## Ta$_{7}$S$_{12}$ (C2/m)
r2SCAN+rVV10 results
density: 7.78 g/cm³
energy relative to competing phases: 17 meV atom⁻¹
energy of cohesion: 6.26 eV atom⁻¹
DOS at the Fermi level: 0.39 per eV per atom

## Sc$_{21}$N$_{13}$ (R3), no spin
r²SCAN results
density: 3.74 g/cm³
energy of cohesion: 5.94 eV atom⁻¹
DOS at the Fermi level: 0.709 per eV per atom

## LiNiVO$_{4}$ (001) (Imma)
r²SCAN results
surface energy γ: 0.91 J m⁻²

## UMg$_{2}$Rh$_{5}$ (I4/mmm)
r²SCAN results
volume per atom: 15.3 A^3/atom

## Nb$_{6}$GaC$_{4}$ (001) (Cmcm)
r²SCAN results
surface energy γ: 2.28 J m⁻²

## monoclinic ZnAs$_{2}$ (100)
r²SCAN results
surface energy γ: 0.42 J m⁻²

## AgBiSCl$_{2}$ (021) (Cmcm)
r2SCAN+rVV10 results
CBM depth below vacuum (semi-local functional): 4.74 eV
semilocal ionisation potential IP = E$_{vac}$ − E$_{V}$: 6.11 eV

## PbY2O2 (I4/mmm)
HSE06 results
computed energy gap: 0.00 eV

## HfGe (Pnma)
r²SCAN results
volume per atom: 18.1 A^3/atom

## YbB4 (P4/mbm)
r2SCAN+rVV10 results
remark: the magnetic order is undecided
net magnetization: 0.00 μB per atom

## Mo$_{3}$Si$_{4}$ (I4/mmm)
r²SCAN results
density: 6.94 g/cm³
energy relative to competing phases: 34 meV atom⁻¹
energy of cohesion: 5.48 eV atom⁻¹
DOS at the Fermi level: 0.24 per eV per atom

## GdMoB$_{4}$ (041) (Pbam)
r²SCAN results
surface energy γ: 2.48 J m⁻²

## MgMnF$_{5}$ (P$\bar{1}$)
an estimate of the branch point (r2SCAN+rVV10) results
remark: by a rule for s and p bands
charge neutrality level above the VBM: 1.36 eV

## Cd2GaBi5 (Cm), (31-2) surface
PBEsol results
surface energy γ: 0.38 J m⁻²

## CdBeGe$_{2}$N$_{4}$ (103) (I$\bar{4}$)
r²SCAN results
remark: may be polar
surface energy γ: 1.90 J m⁻²

## Sc$_{3}$Co$_{2}$Ge$_{3}$ (Cmcm), neutral Sc vacancy ($\mathrm{V_{Sc}}$)
r²SCAN results
total magnetic moment change ΔM upon vacancy formation: 0.68 μ_B

## Cu$_{2}$MgSiSe$_{3}$S (Cm)
r2SCAN+rVV10 results
compression modulus: 73 GPa

## Sc$_{2}$AsTe (R$\bar{3}$m)
r2SCAN+rVV10 results
shear modulus: 53 GPa
elastic modulus (E): 131 GPa

## monoclinic SnHgAg₂Te₂S₂ (#5)
HSE06 results
computed energy gap: 0.65 eV

## Cu$_{8}$MnV$_{7}$O$_{32}$ (Cm)
r2SCAN+U+rVV10 results
remark: the magnetic order is undecided
maximum magnetic moment on an individual atom: 2.37 μ_B
magnetisation μ$_{0M}$: 0.05 T
FM stabilisation energy against the most favourable competing order: 0.0 meV per magnetic atom

## Ca$_{2}$AlO$_{4}$ (I4/mmm)
r2SCAN+rVV10 results
maximum magnetic moment on an individual atom: 0.25 μ_B
magnetisation μ$_{0M}$: 0.15 T
absolute spin polarisation at the Fermi level: 95 %
FM stabilisation energy against the most favourable competing order: 10 meV per magnetic atom

## AgIn$_{2}$SbTe$_{2}$ (I$\bar{4}$m2)
HSE06+D3 results
volume per atom: 32.7 A^3/atom

## Hg$_{8}$Cd$_{7}$PtTe$_{8}$Se$_{8}$ (P1)
r2SCAN+rVV10 results
E$_{f}$: -0.33 eV atom⁻¹

## Sr3AgSn3 (C2/m), (001) surface
PBEsol results
surface energy γ: 0.62 J m⁻²